Calculated properties

Ta2WGe6 in C222, (001) surface, 13.4 Å film | hybrid DFT (HSE06) | work function: 4.33 eV
intermetallic WCr in Imma, (001) surface plane, 8.5 Å thick | HISS+SOC | work function: 5.07 eV
HfZr2CN2 in I4/mmm, (110) surface, 9.1 Å film | DFT (PBEsol) | work function: 2.59 eV
RhNi3, (100) film, about 8 Å thick ({0001} on the underlying hexagonal axes), with Co for the outermost Ni | hybrid DFT (HSE06) | work function: 4.63 eV
intermetallic Zr3Co2Ga4 in C2/m, (110) surface plane, 14.9 Å thick | hybrid DFT (HSE06) | work function: 3.95 eV
MoFe2Pt3 in P4/mmm, (110) surface, 7.6 Å film | DFT-LDA | work function: 4.93 eV
FeSi-type chromium monogermanide, (001) surface plane, 7.1 Å thick | DFT (PBEsol) (remark: doubtful) | work function: 4.37 eV
intermetallic Pt5Al in Cmmm, (010) surface plane, 11.7 Å thick | r2SCAN+SOC | work function: 5.44 eV
intermetallic HfZr2Ag, (110) slab, film thickness ~9 Å | DFT (r2SCAN) | work function: 3.93 eV
intermetallic Pd4Au4Ag, (100) slab, film thickness ~8 Å, plane indexed on the ordered lattice, Cu replacing the outermost Au atoms | DFT (PBEsol) | work function: 4.86 eV
intermetallic La6RhCo2 in P-31m, (11-20) surface plane, 10.4 Å thick | HISS | work function: 2.61 eV
intermetallic MgPtPd4 in Cmmm, (010) surface plane, 17.4 Å thick | DFT (r2SCAN) | work function: 4.89 eV
intermetallic Co3Pt2Al in P4/mmm, (101) surface plane, 10.4 Å thick | DFT (r2SCAN) | work function: 4.63 eV
intermetallic IrAu2Zn5 in I4/mmm, (100) surface plane, 8.0 Å thick | hybrid DFT (HSE06) (remark: doubtful: the cells may differ in a second way, such as a distortion that only some of them made, so their differences needn't come from the stated change) | work function: 4.08 eV
Zr2IrP (zirconium iridium phosphide) in P21/m, (010) surface plane, 3.8 Å thick | SG4 | work function: 3.56 eV
Zr2MoGe6 (zirconium molybdenum germanide) in C222, (001) surface plane, 13.7 Å thick | DFT (r2SCAN) | work function: 3.55 eV
Hf3Se4 (hafnium selenide) in C2/m, (110) surface plane, 13.7 Å thick | SCAN+rVV10 | work function: 4.21 eV
intermetallic Cu4Al in P21/m, (001) surface plane, 12.7 Å thick | DFT (PBEsol) | work function: 4.62 eV
Ta3IrRh2 in P4/mmm, (101) surface, 5.5 Å film | hybrid DFT (HSE06) | work function: 4.03 eV
intermetallic TiV3 in P4/nmm, (100) surface plane, 8.9 Å thick | DFT (PBEsol) | work function: 3.67 eV
Rb2TcCl2I4 in C2/m, (110) surface, 6.1 Å film | DFT-LDA | work function: 5.17 eV
La2AlSi (lanthanum aluminum silicide), (110) slab, film thickness ~10 Å, plane indexed on the ordered lattice | DFT (PBEsol) | work function: 2.82 eV
Zr2Ag3 in I4/mmm, (110) surface, 4.7 Å film | r2SCAN+SOC | work function: 3.90 eV
MgPt3O8 (magnesium platinum oxide) in R-3m, two-dimensional structure, layer number N = 1 | DFT-LDA | work function: 7.48 eV